[r2SCAN meta-GGA] PrSi [Pnma, #62]: plasma frequency = 3.21 eV, rms Fermi velocity = 3.88 ×10⁵ m/s, resistivity times mean free path = 19.6 ×10⁻¹⁶ Ω m², lowest plasma frequency = 2.49 eV, highest plasma frequency = 4.26 eV, resistivity times mean free path along best axis = 11.3 ×10⁻¹⁶ Ω m²
[r2SCAN meta-GGA] La2RhPt3Ge4 [P-4m2]: volume = 19.2 Å³ per atom